Simulation summary

Compound & Symmetry & System & Functional & Remark & Result \\
\hline
amorphous In-Ga-Zn oxide (In:Ga:Zn = 1:1:4) & - & O atom (bonded to 2 Ga and 2 Zn; to 2 Ga and 1 Zn without the defect; 3.94 Å from the defect) at interstitial H (charge -1; as H on metal; nearest metals Zn at 1.6 Å, Zn at 1.9 Å, Zn at 2.6 Å, Zn at 2.8 Å and Zn at 2.9 Å) & r²SCAN & not checked against measurements; a learned potential made the glass; usually not the lowest form at this charge; includes a lasting rearrangement of the glass; without the cell's charged background, about 0.2 eV higher per unit of positive charge; with the core hole its sign may differ & initial-state O 1s core-level shift (CLS) from the mean O binding energy in the defect-free film 0.04 eV; initial-state chemical shift of the O 1s XPS binding energy from the same atom's defect-free value -0.02 eV \\
the aqueous equilibrium [Hg(H2O)6]²⁺ + C5H7O2⁻ ⇌ [Hg(C5H7O2)(H2O)]⁺ + 5 H2O & - & ligand, in any protonation state: acetylacetonate & PBE0-D3(BJ)/SMD//B3LYP-D4 with no outer waters & the same calculation in ωB97M-V/SMD missed its lab check; the method's mean absolute error on like measurements is 8.8 log units & log₁₀ K$_{bind}$ (25 °C) 23.4 \\
Al3Sc & Pm-3m & S trapped at a vacancy of Sc, S next to 4 Al and 1 Sc, including the vacancy's formation, S taken from H2S with release of H2, removed Sc referred to the pure element & r²SCAN & not checked against measurements & E$_{sol}$ (no ZPE) 2.99 eV; dissolution energy including zero-point vibrational energy 2.90 eV \\
gas-phase silylation Sc(MeCp)3 + SiH4 → Sc(MeCp)2(SiH3) + MeCpH & - & MeCpH: 1-methylcyclopentadiene & PBE0-D3(BJ)//ωB97X-D3(BJ) & not checked against measurements & enthalpy of reaction at 298 K 80.1 kJ/mol \\
layer of adsorbed CO on silicon-terminated Mo$_3$Si (110) & - & slab area 1.35 × 10⁻¹⁴ cm² per cell & r²SCAN+rVV10//rev-vdW-DF2 & not checked against measurements & E$_{ads}$ per adsorbate at 0.7 nm⁻² (average, negative = bound) -1.72 eV; E$_{ads}$ per adsorbate at 3.0 nm⁻² (average, negative = bound) -1.74 eV; E$_{ads}$ per adsorbate at 5.9 nm⁻² (average, negative = bound) -1.71 eV; E$_{ads}$ per adsorbate at 11.8 nm⁻² (average, negative = bound) -1.21 eV \\
bare C54-TiSi2(001) & - & reaction MoCp2H2 → MoH(C5H5)2* + H* (MoCp2H2 = bis(cyclopentadienyl)dihydridomolybdenum), 1.57 nm² cell, gas at 10 Pa & transition-state theory on rev-vdW-DF2//r²SCAN+rVV10 & this method missed its lab check on sticking probabilities; a higher saddle may lie on the way; the adsorbed molecule has a nearly broken bond; the slab has a lower form & Arrhenius activation energy of the reaction from the adsorbed state at 250 °C 0.29 eV; log k (base 10, k in s⁻¹) for the surface reaction from the adsorbed state at 250 °C 10.8 \\
the aqueous cleavage of the Hf-O bond of Hf(OH)2F-OHf(OH)3 (a cluster model of HfO2) by acid hydrolysis with H3O⁺ & - & 3 further explicit waters, etchant at 1 mol/L, hydrolysis & LC-ωPBE-D3(BJ)/SMD//B3LYP-D4 & this method missed its lab check; the change with temperature is unreliable; the metal has fewer neighbors than in many solids, so may react far more easily than its film; the metal may hold too few waters; ωB97M-V's barriers on metals are below measured ones; forms with a further bridge, which can be much lower, were left out & log10 of the reaction rate per bond in 1/s from the Eyring equation at 80 °C with 1 M etchant 3.1; log10 of the reaction rate per bond in 1/s from the Eyring equation at 160 °C with 1 M etchant 4.6 \\
a-SiO$_2$ with OH:Si = 1:6 (Si$_{36}$O$_{75}$H$_6$ cell) & - & one NH3 molecule & rev-vdW-DF2 on r²SCAN+rVV10 geometries & not checked against measurements; the glass is a bond-switching model & solution energy E$_{sol}$ at the lowest-energy site (gas-phase reference, negative = bound, median over 5 simulation cells) -0.80 eV \\
wurtzite Al$_{0.67}$Sc$_{0.33}$N(0001) film sandwiched between Ti-terminated TiN(111) electrodes under short-circuit conditions & - & 8 cation planes thick, ordered alloy with zigzag chains of the rarer cation, rock-salt TiN strained to fit the film, single domain, with 1/3 N added for each outermost cation at its top interface, polarized toward the top interface & RPBE on r²SCAN+rVV10 geometries & not checked against measurements; the electrode is strained by up to 5.6% & E$_z$ in the film (+z along the out-of-plane polarization) 5.1 MV/cm \\
S occupying Mo sites at a symmetric tilt boundary in C11b MoSi$_2$ (boundary plane (112), tilt axis [1$\bar{1}$0]) & - & areal solute density 1.22 atoms/nm² & GGA-PBEsol & not checked against measurements & energy of segregation from the same kind of site in bulk MoSi$_2$ to the most stable site (negative if bound) -2.02 eV \\
gas-phase reaction SnBr2 → SnBr + Br & - & - & a collision-limit estimate on CCSD(T)//PBE0-D3(BJ) & not checked against measurements; spin-orbit coupling is treated only roughly & upper-limit estimate of log10(k$_∞$ / s⁻¹) at T = 200 °C -19.4; upper-limit estimate of log10(k$_∞$ / s⁻¹) at T = 300 °C -13.3; upper-limit estimate of log10(k$_∞$ / s⁻¹) at T = 400 °C -9.0 \\
SiCl$_2$ on hydroxylated monoclinic HfO$_2$($\bar{1}$11) with 2.3 terminal and 2.3 bridging OH per nm² & - & coverage 0.76 per nm², reacted: split into SiCl (on Hf and O) and Cl (on Hf), 1 Si-Cl bond opened & ωB97M-V//r²SCAN+rVV10 & not checked against measurements; other products may be lower & reactive chemisorption energy, gas-phase reference (negative = exothermic) -3.07 eV \\
Al$_7$BN$_8$ & Cm & Mo replacing B, alloy with ordered site occupancies & r²SCAN & - & QTAIM charge of the Mo atom with the defect in the +3 charge state 2.35 e; QTAIM charge of the Mo atom with the defect in the +2 charge state 2.12 e; QTAIM charge of the Mo atom with the defect in the +1 charge state 1.86 e; QTAIM charge of the Mo atom with the defect in the -1 charge state 1.16 e \\
Si(110) surface covered with adsorbed chlorine & - & reaction SiCl2(g) + Cl* → SiCl3* (insertion in a surface bond) at a surface Si atom, slab model with a 1.25 nm² lateral cell & RPBE//r²SCAN+rVV10 & not checked against measurements; includes the strain of a crowded layer & activation energy from the adsorbed state 1.74 eV; apparent barrier referenced to separated reactants 1.91 eV; reverse barrier 1.71 eV; overall energy barrier (largest rise from any state to a later one) 1.91 eV \\
α-cristobalite SiO2(101) with 4.9 NH2 per nm² & - & gain peak (mostly the antisymmetric N-H stretch of NH2 bonded to Si; the higher in wavenumber of 2 such) in the infrared difference spectrum (after less before, reacting groups only, field normal to the surface, 20 cm-1 line width) of the step N-H* + HfCl4 → N-HfCl3* + HCl, 1.6 nm² cell & r²SCAN+rVV10 & not checked against measurements; one of several forms of this termination; the product may have lower forms & IR intensity gain per cell, expressed as a single line of equal peak height 2.3 km/mol \\
Si$_{32}$C$_{16}$O$_{48}$H$_{32}$ supercell representing OSG (SiCOH) with one CH$_2$ bridge per three oxygen bridges & - & reaction Si-O + NH3 → Si-NH2 + H-O of one molecule with one Si-O bond, single typical site: bond length 1.62 Å, Si under attack with 4 O neighbors, departing O with 2 Si neighbors and a bond angle of 144° & r²SCAN on r²SCAN+rVV10 geometries & not checked against measurements; the glass is a bond-switching model & encounter complex energy relative to the infinitely separated molecule and glass 0.08 eV \\
reaction TaCl$_5$(g) + Si$_2$H$_6$(g) → Ta(SiH$_3$)Cl$_4$(g) + SiH$_3$Cl(g) & - & - & PBE0-D3(BJ)//ωB97X-D3(BJ) & not checked against measurements & enthalpy of reaction at 298 K 34.2 kJ/mol \\
tetragonal (P42/nmc) HfO2 with Ca on 6.25% of the cation sites and compensating vacancies on 3.12% of the O sites & - & clamped to the polar phase's (001) plane at -2% biaxial strain, in its own lowest orientation, one quasi-random Hf30Ca2O62 cell & HSE06 on r²SCAN+rVV10 geometries & not checked against measurements; the tetragonal cell is distorted, and is tetragonal only on average & calculated E$_{gap}$ (counting any defect levels) 5.7 eV \\
gas-phase ion-pair formation e⁻ + HfBr(NMe2) → HfBr⁺ + NMe2⁻ + e⁻ & - & - & ωB97M-V//ωB97X-D3(BJ) & not checked against measurements; the spin-orbit correction may lower a closed shell slightly too much; spin-contaminated & 0 K thermochemical threshold energy 10.52 eV \\
gas-phase dissociative ionization e⁻ + Si(iPr)3 → Si(iPr)2⁺ + iPr + 2 e⁻ & - & - & B2GP-PLYP-D3(BJ)//ωB97X-D3(BJ) & not checked against measurements & 0 K thermochemical threshold energy 9.60 eV \\
gas-phase dissociative ionization e⁻ + HfCpH3 → HfCpH2 + H⁺ + 2 e⁻ & - & - & ωB97M-V//ωB97X-D3(BJ) & not checked against measurements & 0 K thermochemical threshold energy 16.83 eV \\
H:Si$_{0.5}$Ge$_{0.5}$(100)-(2×1) with both atoms of every dimer singly H-terminated & - & Cl atom (bonded to Hf; one of 4 alike) of intact adsorbed HfCl4, adsorbate coverage of 0.82 per nm² & PBEsol ΔSCF on r²SCAN+rVV10 geometries & its lab check passed, but had no case like this; one random arrangement of the alloy & Cl 2p3/2 binding energy (referenced to the vacuum level of the adsorbate-free surface, calibrated to one measured line) 204.28 eV \\
PdHf$_2$Sb$_3$ & P$\bar{4}$m2 & at the r2SCAN equilibrium geometry & LAK & - & G/A (ballistic) across (001) 0.171 ×10¹⁵ S/m²; G/A (ballistic) across (100) 0.467 ×10¹⁵ S/m²; G/A (ballistic) across (110) 0.412 ×10¹⁵ S/m²; G/A (ballistic) across (101) 0.437 ×10¹⁵ S/m²; G/A (ballistic) across (111) 0.400 ×10¹⁵ S/m² \\
otherwise H-passivated Ge(001)-2×1 surface & - & reaction SiH3CH3(g) → SiH2CH3* + H* (dissociative adsorption) at the two atoms of one dimer (bare Ge and bare Ge), slab model with a 2.56 nm² lateral cell & HSE06-D3(BJ)//r²SCAN+rVV10 & not checked against measurements & reactant adsorption energy (negative if bound) -0.60 eV; reaction energy relative to the separated reactants -1.86 eV \\